First-principles data

Calculations on monoclinic Y3Au2Ge4 [C2/m] with r2SCAN-L yield a calculated energy gap of 0.0 eV.

With r²SCAN, we obtain for Sn on the Ge site in tetragonal BaInAuGe2 [I4mm] (substituted fraction x = 1/10) a mean density of states in a window of roughly ±0.4 eV centred on EF of 0.349 states/eV per atom.

With r2SCAN+D4, we obtain for a neutral Au-on-Ag antisite in Au3Ag3Al2 [P-62m] (24-atom cell) a mean density of states in a window of roughly ±0.4 eV centred on EF of 0.204 states/eV per atom.

Calculations on a neutral Sn antisite on the Ge site (site 6 of 7) in orthorhombic SnGe13 [Imm2] (28-site supercell) with r²SCAN yield an average displacement of first-nearest-neighbor atoms away from the defect site of 0.128 Å and a largest atomic shift in the host crystal of 0.149 Å.

Calculations on Te on the Nb site in M-gadolinium orthoniobate (substituted fraction x = 1/4) with GGA-PBEsol yield an energy of substitution of 7.0 eV.

With r²SCAN, we obtain for monoclinic Co3Cu2NiAl6 [Pm] a calculated density of 6.129 g/cm^3, a mean NN distance of 2.457 Å, a lattice parameter a of 6.458 Å, a b-axis length of 2.832 Å, a c lattice constant of 8.171 Å and a conventional unit cell angle β of 108.0 degrees.

Calculations on KGeNO [Pca21] with HSE06 yield an atomic volume of 15 A^3/atom.

With vdW-DF2, we obtain for a (100) slab of orthorhombic SrAu2SnS4 [I222] (12.9 Å thick film) a CBM depth below vacuum of 4.5 eV.